crystal; space group; system; expt.; method; remark; result
double perovskite ScPb2SbO6; -; -; -; PBE; doubtful; hole mass (harmonic mean over directions) 1.595 m_e
Ga4Al3As7; Cm; Cm order with 48% unlike pairs; -; PBEsol; -; hole mass (harmonic mean over directions) 0.144 m_e
Sn4SSe3; Pm; +2% uniaxial strain along [001]; -; PBE; doubtful; hole mass (harmonic mean over directions) 0.354 m_e
HfSiC2; P3m1, trigonal; -; -; PBEsol; -; hole mass (harmonic mean over directions) 0.772 m_e
hafnium zirconium chloride (HfZrCl8); P2, monoclinic; -0.75% biaxial strain in the (001) plane; -; r2SCAN+D3(BJ); doubtful; hole mass (harmonic mean over directions) 1.894 m_e
gallium aluminum oxide (GaAlO3); R3c, rhombohedral; +1% biaxial strain in the (0001) plane; -; r²SCAN; -; hole mass (harmonic mean over directions) 1.659 m_e
CdZnGa4O8; F-43m; -; -; RPBE; doubtful; hole mass (harmonic mean over directions) 2.132 m_e
BST 50/50; P4/mmm, tetragonal; -; -; PBE; doubtful; hole mass (harmonic mean over directions) 1.173 m_e
beta-carborundum; -; -; hole mass 0.45 m_e (3C); LDA; -; hole mass (harmonic mean over directions) 0.487 m_e
LiInO2; I41/amd; +1.5% biaxial strain in the (001) plane; -; PBEsol; doubtful; hole mass (harmonic mean over directions) 1.316 m_e
La2BiAlO6; I4/m; -; -; BLYP; -; hole mass (harmonic mean over directions) 3.086 m_e
Sc4SeTe5; Cm, monoclinic; -; -; rev-vdW-DF2; doubtful; hole mass (harmonic mean over directions) 0.450 m_e
strontium aluminum niobate; P4/mmm, tetragonal; on the lattice of Sr2ScNbO6; -; PBE; doubtful; hole mass (harmonic mean over directions) 1.312 m_e
GaB7N8; Imm2, orthorhombic; -; -; GFN1-xTB (tight binding); -; hole mass (harmonic mean over directions) 1.811 m_e
K4ZnAs2; R-3m; -; -; PBEsol; doubtful; hole mass (harmonic mean over directions) 2.130 m_e
HfZrGe2O8; I-4, tetragonal; -; -; r²SCAN; doubtful; hole mass (harmonic mean over directions) 1.481 m_e
zirconium titanate; Cmmm, orthorhombic; -2% biaxial strain in the (001) plane; -; PBE; -; "hole mass (harmonic mean over directions) 1.939 m_e; energy relative to the unstrained cell 10.65 meV/atom; mean in-plane stress, positive in tension -7.052 GPa"
WMo3S8; Pmm2; +2.4% biaxial strain in the (010) plane; -; PBE+D3(BJ); -; "hole mass (harmonic mean over directions) 0.610 m_e; energy relative to the unstrained cell 16.29 meV/atom; mean in-plane stress, positive in tension 6.290 GPa"
Ge5SiN8; F-43m; -2% biaxial strain in the (001) plane; -; PBE; doubtful; "hole mass (harmonic mean over directions) 0.695 m_e; energy relative to the unstrained cell 10.97 meV/atom"
Li2TaAsO6; R-3; -; -; revTPSS; -; hole mass (harmonic mean over directions) 2.093 m_e
empressite (AgTe); -; -; -; PBE; -; hole mass (harmonic mean over directions) 0.804 m_e
gallium scandium oxide (Ga3ScO6); R3, rhombohedral; on the lattice of Ga3AlO6; -; PW91; -; hole mass (harmonic mean over directions) 2.116 m_e
sodium mercury oxide (Na2HgO2); I4/mmm, tetragonal; +1.6% biaxial strain in the (001) plane; -; LDA; doubtful; hole mass (harmonic mean over directions) 1.722 m_e
intermetallic VFeBi; F-43m, cubic; -; -; PBEsol; -; "hole mass (harmonic mean over directions) 1.079 m_e; shear modulus (Hill average) 33.56 GPa; Young's modulus (Hill average) 93.97 GPa; elastic constant C11 266.1 GPa; elastic constant C12 102.0 GPa"